- chalcopyrite ZnSiSb2: DFT (r2SCAN) atomic volume 27.5 Å^3/atom
- RbCu2Al3O6 in R-3m: DFT (r2SCAN) atomic volume 10.7 Å^3/atom